First-principles data

compound & space group & case & method & remark & result \\
\hline
monoclinic nickel tungstate & - & temperature: 300, mass of: W, mass: 59.0 & Boltzmann equation in r2SCAN, with W's mass set to 59 & - & mean width of the phonons, as a share of their frequency, at 300 K by the Boltzmann equation in r2SCAN, with one element's mass changed 1.50 %; share of the lattice thermal conductivity that is tunnelling between modes at 300 K by the Boltzmann equation in r2SCAN, with one element's mass changed 3.48 %; share of the heat-carrying phonons' scattering that is by four-phonon collisions at 300 K by the Boltzmann equation in r2SCAN, with one element's mass changed 4.0 %; free path beyond which half of the heat is carried at 300 K by the Boltzmann equation in r2SCAN, with one element's mass changed 27.9 nm \\
CuHgInTe$_3$ & C222$_1$, orthorhombic & temperature: 300, mass of: Cu, mass: 157.7 & Boltzmann equation in r2SCAN, with Cu's mass set to 157.7 & - & mean width of the phonons, as a share of their frequency, at 300 K by the Boltzmann equation in r2SCAN, with one element's mass changed 3.34 %; share of the lattice thermal conductivity that is tunnelling between modes at 300 K by the Boltzmann equation in r2SCAN, with one element's mass changed 5.15 %; share of the heat-carrying phonons' scattering that is by four-phonon collisions at 300 K by the Boltzmann equation in r2SCAN, with one element's mass changed 31.8 %; free path beyond which half of the heat is carried at 300 K by the Boltzmann equation in r2SCAN, with one element's mass changed 95.5 nm \\
LiGeTe2 & P-1 & temperature: 300, mass of: Li, mass: 23.0 & Boltzmann equation in r2SCAN, with Li's mass set to 23 & - & mean width of the phonons, as a share of their frequency, at 300 K by the Boltzmann equation in r2SCAN, with one element's mass changed 15.05 % \\
ZnMnGa$_4$S$_8$ & P$\bar{4}$, tetragonal & temperature: 300, mass of: Ga, mass: 27.0 & Boltzmann equation in r2SCAN+rVV10, with Ga's mass set to 27 & - & mean width of the phonons, as a share of their frequency, at 300 K by the Boltzmann equation in r2SCAN, with one element's mass changed 0.80 %; share of the lattice thermal conductivity that is tunnelling between modes at 300 K by the Boltzmann equation in r2SCAN, with one element's mass changed 1.00 %; share of the heat-carrying phonons' scattering that is by four-phonon collisions at 300 K by the Boltzmann equation in r2SCAN, with one element's mass changed 7.0 %; free path beyond which half of the heat is carried at 300 K by the Boltzmann equation in r2SCAN, with one element's mass changed 130.1 nm \\
Cu$_2$HgGeTe$_2$Se$_2$ & C2, monoclinic & temperature: 300, mass of: Ge, mass: 28.1 & Boltzmann equation in r2SCAN+rVV10, with Ge's mass set to 28.1 & - & mean width of the phonons, as a share of their frequency, at 300 K by the Boltzmann equation in r2SCAN, with one element's mass changed 3.03 %; share of the lattice thermal conductivity that is tunnelling between modes at 300 K by the Boltzmann equation in r2SCAN, with one element's mass changed 4.53 %; share of the heat-carrying phonons' scattering that is by four-phonon collisions at 300 K by the Boltzmann equation in r2SCAN, with one element's mass changed 23.1 %; free path beyond which half of the heat is carried at 300 K by the Boltzmann equation in r2SCAN, with one element's mass changed 62.2 nm \\
BaAl$_4$O$_7$ & Pnma, orthorhombic & temperature: 300, mass of: Ba, mass: 46.0 & Boltzmann equation in r2SCAN, with Ba's mass set to 46 & - & mean width of the phonons, as a share of their frequency, at 300 K by the Boltzmann equation in r2SCAN, with one element's mass changed 2.71 %; share of the lattice thermal conductivity that is tunnelling between modes at 300 K by the Boltzmann equation in r2SCAN, with one element's mass changed 30.25 %; share of the heat-carrying phonons' scattering that is by four-phonon collisions at 300 K by the Boltzmann equation in r2SCAN, with one element's mass changed 13.6 %; free path beyond which half of the heat is carried at 300 K by the Boltzmann equation in r2SCAN, with one element's mass changed 2.7 nm \\
GdAgTe$_2$ & P$\bar{4}$2$_1$m, tetragonal & temperature: 300, mass of: Ag, mass: 197.0 & Boltzmann equation in r2SCAN, with Ag's mass set to 197 & - & mean width of the phonons, as a share of their frequency, at 300 K by the Boltzmann equation in r2SCAN, with one element's mass changed 6.06 %; share of the lattice thermal conductivity that is tunnelling between modes at 300 K by the Boltzmann equation in r2SCAN, with one element's mass changed 17.89 %; share of the heat-carrying phonons' scattering that is by four-phonon collisions at 300 K by the Boltzmann equation in r2SCAN, with one element's mass changed 13.2 %; free path beyond which half of the heat is carried at 300 K by the Boltzmann equation in r2SCAN, with one element's mass changed 18.5 nm \\
Sr2CuCoN2 & Pmmm & temperature: 300, mass of: Sr, mass: 40.1 & Boltzmann equation in r2SCAN, with Sr's mass set to 40.1 & - & mean width of the phonons, as a share of their frequency, at 300 K by the Boltzmann equation in r2SCAN, with one element's mass changed 0.88 %; share of the lattice thermal conductivity that is tunnelling between modes at 300 K by the Boltzmann equation in r2SCAN, with one element's mass changed 0.88 %; share of the heat-carrying phonons' scattering that is by four-phonon collisions at 300 K by the Boltzmann equation in r2SCAN, with one element's mass changed 9.8 %; free path beyond which half of the heat is carried at 300 K by the Boltzmann equation in r2SCAN, with one element's mass changed 32.9 nm \\
LiLaTe$_2$ & R$\bar{3}$m, rhombohedral & temperature: 300, mass of: Li, mass: 39.1 & Boltzmann equation in r2SCAN, with Li's mass set to 39.1 & - & mean width of the phonons, as a share of their frequency, at 300 K by the Boltzmann equation in r2SCAN, with one element's mass changed 39.83 % \\
Y$_2$SnSe & I4$_1$/amd, tetragonal & temperature: 300, mass of: Se, mass: 32.0 & Boltzmann equation in r2SCAN+rVV10, with Se's mass set to 32 & - & mean width of the phonons, as a share of their frequency, at 300 K by the Boltzmann equation in r2SCAN, with one element's mass changed 1.21 %; share of the lattice thermal conductivity that is tunnelling between modes at 300 K by the Boltzmann equation in r2SCAN, with one element's mass changed 1.72 %; share of the heat-carrying phonons' scattering that is by four-phonon collisions at 300 K by the Boltzmann equation in r2SCAN, with one element's mass changed 8.5 %; free path beyond which half of the heat is carried at 300 K by the Boltzmann equation in r2SCAN, with one element's mass changed 56.7 nm \\
RuTa$_2$O$_7$F & Cmmm, orthorhombic & temperature: 300, mass of: O, mass: 1.0 & Boltzmann equation in r2SCAN, with O's mass set to 1 & - & mean width of the phonons, as a share of their frequency, at 300 K by the Boltzmann equation in r2SCAN, with one element's mass changed 0.91 %; share of the lattice thermal conductivity that is tunnelling between modes at 300 K by the Boltzmann equation in r2SCAN, with one element's mass changed 0.64 %; share of the heat-carrying phonons' scattering that is by four-phonon collisions at 300 K by the Boltzmann equation in r2SCAN, with one element's mass changed 7.3 %; free path beyond which half of the heat is carried at 300 K by the Boltzmann equation in r2SCAN, with one element's mass changed 86.4 nm \\
CdMnAl$_4$S$_8$ & P$\bar{4}$, tetragonal & temperature: 300, mass of: Cd, mass: 65.4 & Boltzmann equation in r2SCAN+rVV10, with Cd's mass set to 65.4 & - & mean width of the phonons, as a share of their frequency, at 300 K by the Boltzmann equation in r2SCAN, with one element's mass changed 0.90 %; share of the lattice thermal conductivity that is tunnelling between modes at 300 K by the Boltzmann equation in r2SCAN, with one element's mass changed 2.00 %; share of the heat-carrying phonons' scattering that is by four-phonon collisions at 300 K by the Boltzmann equation in r2SCAN, with one element's mass changed 10.0 %; free path beyond which half of the heat is carried at 300 K by the Boltzmann equation in r2SCAN, with one element's mass changed 114.6 nm \\
HgIn$_4$As$_4$Se & R3m, rhombohedral & temperature: 300, grain: 20, mass of: Hg, mass: 114.8 & Boltzmann equation in r2SCAN+rVV10, with Hg's mass set to 114.8 & - & mean width of the phonons, as a share of their frequency, at 300 K by the Boltzmann equation in r2SCAN, with one element's mass changed 2.87 %; share of the lattice thermal conductivity that is tunnelling between modes at 300 K by the Boltzmann equation in r2SCAN, with one element's mass changed 4.02 %; share of the heat-carrying phonons' scattering that is by four-phonon collisions at 300 K by the Boltzmann equation in r2SCAN, with one element's mass changed 34.1 %; free path beyond which half of the heat is carried at 300 K by the Boltzmann equation in r2SCAN, with one element's mass changed 26.5 nm \\
Mg$_3$Al$_2$Si$_3$O$_{12}$ & Ia$\bar{3}$d, cubic & temperature: 300, mass of: Mg, mass: 6.0 & Boltzmann equation in r2SCAN, with Mg's mass set to 6 & - & mean width of the phonons, as a share of their frequency, at 300 K by the Boltzmann equation in r2SCAN, with one element's mass changed 3.33 % \\
TaNbW2S8 & Pmm2 & temperature: 300, mass of: S, mass: 79.0 & Boltzmann equation in r2SCAN+rVV10, with S's mass set to 79 & relaxed again to a b axis 9% shorter than its try's & mean width of the phonons, as a share of their frequency, at 300 K by the Boltzmann equation in r2SCAN, with one element's mass changed 0.38 %; share of the lattice thermal conductivity that is tunnelling between modes at 300 K by the Boltzmann equation in r2SCAN, with one element's mass changed 0.23 %; share of the heat-carrying phonons' scattering that is by four-phonon collisions at 300 K by the Boltzmann equation in r2SCAN, with one element's mass changed 2.7 %; free path beyond which half of the heat is carried at 300 K by the Boltzmann equation in r2SCAN, with one element's mass changed 137.9 nm \\
MgMnTe2 & P-4m2 & temperature: 300, mass of: Mg, mass: 112.4 & Boltzmann equation in r2SCAN, with Mg's mass set to 112.4 & - & mean width of the phonons, as a share of their frequency, at 300 K by the Boltzmann equation in r2SCAN, with one element's mass changed 1.19 %; share of the lattice thermal conductivity that is tunnelling between modes at 300 K by the Boltzmann equation in r2SCAN, with one element's mass changed 0.47 %; share of the heat-carrying phonons' scattering that is by four-phonon collisions at 300 K by the Boltzmann equation in r2SCAN, with one element's mass changed 20.3 %; free path beyond which half of the heat is carried at 300 K by the Boltzmann equation in r2SCAN, with one element's mass changed 197.5 nm \\
Y$_2$Sc$_2$Tl$_2$O & I4/mmm, tetragonal & temperature: 300, mass of: Tl, mass: 69.7 & Boltzmann equation in r2SCAN, with Tl's mass set to 69.7 & - & mean width of the phonons, as a share of their frequency, at 300 K by the Boltzmann equation in r2SCAN, with one element's mass changed 1.36 %; share of the lattice thermal conductivity that is tunnelling between modes at 300 K by the Boltzmann equation in r2SCAN, with one element's mass changed 1.82 %; share of the heat-carrying phonons' scattering that is by four-phonon collisions at 300 K by the Boltzmann equation in r2SCAN, with one element's mass changed 11.9 %; free path beyond which half of the heat is carried at 300 K by the Boltzmann equation in r2SCAN, with one element's mass changed 42.0 nm \\
V8O & P42/mnm & temperature: 300, mass of: O, mass: 157.0 & Boltzmann equation in r2SCAN, with O's mass set to 157 & - & mean width of the phonons, as a share of their frequency, at 300 K by the Boltzmann equation in r2SCAN, with one element's mass changed 0.38 %; share of the lattice thermal conductivity that is tunnelling between modes at 300 K by the Boltzmann equation in r2SCAN, with one element's mass changed 1.25 %; share of the heat-carrying phonons' scattering that is by four-phonon collisions at 300 K by the Boltzmann equation in r2SCAN, with one element's mass changed 4.8 %; free path beyond which half of the heat is carried at 300 K by the Boltzmann equation in r2SCAN, with one element's mass changed 35.8 nm \\
CoPt$_3$O$_6$ & Cmmm, orthorhombic & temperature: 300, mass of: Co, mass: 236.0 & Boltzmann equation in r2SCAN, with Co's mass set to 236 & - & mean width of the phonons, as a share of their frequency, at 300 K by the Boltzmann equation in r2SCAN, with one element's mass changed 0.96 %; share of the lattice thermal conductivity that is tunnelling between modes at 300 K by the Boltzmann equation in r2SCAN, with one element's mass changed 1.08 %; share of the heat-carrying phonons' scattering that is by four-phonon collisions at 300 K by the Boltzmann equation in r2SCAN, with one element's mass changed 7.7 %; free path beyond which half of the heat is carried at 300 K by the Boltzmann equation in r2SCAN, with one element's mass changed 31.5 nm \\
LiCoSbO$_4$ & Imma, orthorhombic & temperature: 300, mass of: Sb, mass: 58.9 & Boltzmann equation in r2SCAN, with Sb's mass set to 58.9 & - & mean width of the phonons, as a share of their frequency, at 300 K by the Boltzmann equation in r2SCAN, with one element's mass changed 1.33 %; share of the lattice thermal conductivity that is tunnelling between modes at 300 K by the Boltzmann equation in r2SCAN, with one element's mass changed 3.91 %; share of the heat-carrying phonons' scattering that is by four-phonon collisions at 300 K by the Boltzmann equation in r2SCAN, with one element's mass changed 4.1 %; free path beyond which half of the heat is carried at 300 K by the Boltzmann equation in r2SCAN, with one element's mass changed 45.2 nm \\
TbCuOS & P4/nmm, tetragonal & temperature: 300, mass of: S, mass: 79.0 & Boltzmann equation in r2SCAN, with S's mass set to 79 & - & mean width of the phonons, as a share of their frequency, at 300 K by the Boltzmann equation in r2SCAN, with one element's mass changed 12.93 % \\
AgCd$_2$GaTe$_4$ & Cm, monoclinic & temperature: 300, grain: 20, mass of: Te, mass: 79.0 & Boltzmann equation in r2SCAN+rVV10, with Te's mass set to 79 & - & mean width of the phonons, as a share of their frequency, at 300 K by the Boltzmann equation in r2SCAN, with one element's mass changed 3.50 %; share of the lattice thermal conductivity that is tunnelling between modes at 300 K by the Boltzmann equation in r2SCAN, with one element's mass changed 6.00 %; share of the heat-carrying phonons' scattering that is by four-phonon collisions at 300 K by the Boltzmann equation in r2SCAN, with one element's mass changed 31.0 %; free path beyond which half of the heat is carried at 300 K by the Boltzmann equation in r2SCAN, with one element's mass changed 34.3 nm \\
pyrochlore Y$_2$Mn$_2$O$_7$ & - & temperature: 300, mass of: Y, mass: 175.0 & Boltzmann equation in r2SCAN, with Y's mass set to 175 & - & mean width of the phonons, as a share of their frequency, at 300 K by the Boltzmann equation in r2SCAN, with one element's mass changed 2.33 %; share of the lattice thermal conductivity that is tunnelling between modes at 300 K by the Boltzmann equation in r2SCAN, with one element's mass changed 9.73 %; share of the heat-carrying phonons' scattering that is by four-phonon collisions at 300 K by the Boltzmann equation in r2SCAN, with one element's mass changed 9.5 %; free path beyond which half of the heat is carried at 300 K by the Boltzmann equation in r2SCAN, with one element's mass changed 88.5 nm \\
Hf$_2$GaC & P6$_3$/mmc, hexagonal & temperature: 300, mass of: Ga, mass: 7.0 & Boltzmann equation in r2SCAN+rVV10, with Ga's mass set to 7 & - & mean width of the phonons, as a share of their frequency, at 300 K by the Boltzmann equation in r2SCAN, with one element's mass changed 0.53 %; share of the lattice thermal conductivity that is tunnelling between modes at 300 K by the Boltzmann equation in r2SCAN, with one element's mass changed 0.17 %; share of the heat-carrying phonons' scattering that is by four-phonon collisions at 300 K by the Boltzmann equation in r2SCAN, with one element's mass changed 12.1 %; free path beyond which half of the heat is carried at 300 K by the Boltzmann equation in r2SCAN, with one element's mass changed 146.6 nm \\
BaAg$_2$GeS$_4$ & I222, orthorhombic & temperature: 300, mass of: Ag, mass: 197.0 & Boltzmann equation in r2SCAN+rVV10, with Ag's mass set to 197 & - & mean width of the phonons, as a share of their frequency, at 300 K by the Boltzmann equation in r2SCAN, with one element's mass changed 10.47 % \\
Ba$_4$Se$_3$Br & I4/mmm, tetragonal & temperature: 300, grain: 20, mass of: Br, mass: 127.6 & Boltzmann equation in r2SCAN+rVV10, with Br's mass set to 127.6 & - & mean width of the phonons, as a share of their frequency, at 300 K by the Boltzmann equation in r2SCAN, with one element's mass changed 1.00 %; share of the lattice thermal conductivity that is tunnelling between modes at 300 K by the Boltzmann equation in r2SCAN, with one element's mass changed 1.00 %; share of the heat-carrying phonons' scattering that is by four-phonon collisions at 300 K by the Boltzmann equation in r2SCAN, with one element's mass changed 17.0 %; free path beyond which half of the heat is carried at 300 K by the Boltzmann equation in r2SCAN, with one element's mass changed 40.4 nm \\
Ca2Al4Si5O18 & Cccm & temperature: 300, mass of: Ca, mass: 24.3 & Boltzmann equation in r2SCAN, with Ca's mass set to 24.3 & - & mean width of the phonons, as a share of their frequency, at 300 K by the Boltzmann equation in r2SCAN, with one element's mass changed 1.24 %; share of the lattice thermal conductivity that is tunnelling between modes at 300 K by the Boltzmann equation in r2SCAN, with one element's mass changed 11.57 %; share of the heat-carrying phonons' scattering that is by four-phonon collisions at 300 K by the Boltzmann equation in r2SCAN, with one element's mass changed 11.6 %; free path beyond which half of the heat is carried at 300 K by the Boltzmann equation in r2SCAN, with one element's mass changed 72.7 nm \\
Hf6ON & R-3 & temperature: 300, grain: 20, mass of: O, mass: 64.0 & Boltzmann equation in r2SCAN, with O's mass set to 64 & - & mean width of the phonons, as a share of their frequency, at 300 K by the Boltzmann equation in r2SCAN, with one element's mass changed 0.41 %; share of the lattice thermal conductivity that is tunnelling between modes at 300 K by the Boltzmann equation in r2SCAN, with one element's mass changed 0.54 %; share of the heat-carrying phonons' scattering that is by four-phonon collisions at 300 K by the Boltzmann equation in r2SCAN, with one element's mass changed 4.0 %; free path beyond which half of the heat is carried at 300 K by the Boltzmann equation in r2SCAN, with one element's mass changed 38.7 nm \\
Cu$_6$ZnFe$_2$Ge$_3$S$_{12}$ & I$\bar{4}$, tetragonal & temperature: 300, mass of: Ge, mass: 118.7 & Boltzmann equation in r2SCAN, with Ge's mass set to 118.7 & - & mean width of the phonons, as a share of their frequency, at 300 K by the Boltzmann equation in r2SCAN, with one element's mass changed 2.43 %; share of the heat-carrying phonons' scattering that is by four-phonon collisions at 300 K by the Boltzmann equation in r2SCAN, with one element's mass changed 13.9 %; free path beyond which half of the heat is carried at 300 K by the Boltzmann equation in r2SCAN, with one element's mass changed 170.9 nm \\
Cu$_3$AsSe$_4$ & I$\bar{4}$2m, tetragonal & temperature: 300, grain: 20, mass of: As, mass: 27.0 & Boltzmann equation in r2SCAN, with As's mass set to 27 & - & mean width of the phonons, as a share of their frequency, at 300 K by the Boltzmann equation in r2SCAN, with one element's mass changed 2.94 %; share of the lattice thermal conductivity that is tunnelling between modes at 300 K by the Boltzmann equation in r2SCAN, with one element's mass changed 2.39 %; share of the heat-carrying phonons' scattering that is by four-phonon collisions at 300 K by the Boltzmann equation in r2SCAN, with one element's mass changed 14.5 %; free path beyond which half of the heat is carried at 300 K by the Boltzmann equation in r2SCAN, with one element's mass changed 109.3 nm \\
Nb$_3$SiN & Cmcm, orthorhombic & temperature: 300, grain: 20, mass of: N, mass: 92.9 & Boltzmann equation in r2SCAN, with N's mass set to 92.9 & - & mean width of the phonons, as a share of their frequency, at 300 K by the Boltzmann equation in r2SCAN, with one element's mass changed 0.47 %; share of the lattice thermal conductivity that is tunnelling between modes at 300 K by the Boltzmann equation in r2SCAN, with one element's mass changed 0.80 %; share of the heat-carrying phonons' scattering that is by four-phonon collisions at 300 K by the Boltzmann equation in r2SCAN, with one element's mass changed 4.3 %; free path beyond which half of the heat is carried at 300 K by the Boltzmann equation in r2SCAN, with one element's mass changed 41.4 nm \\
CaAs$_2$P & P$\bar{1}$, triclinic & temperature: 300, mass of: P, mass: 74.9 & Boltzmann equation in r2SCAN+rVV10, with P's mass set to 74.9 & - & mean width of the phonons, as a share of their frequency, at 300 K by the Boltzmann equation in r2SCAN, with one element's mass changed 1.53 %; share of the lattice thermal conductivity that is tunnelling between modes at 300 K by the Boltzmann equation in r2SCAN, with one element's mass changed 3.02 %; share of the heat-carrying phonons' scattering that is by four-phonon collisions at 300 K by the Boltzmann equation in r2SCAN, with one element's mass changed 7.9 %; free path beyond which half of the heat is carried at 300 K by the Boltzmann equation in r2SCAN, with one element's mass changed 19.3 nm \\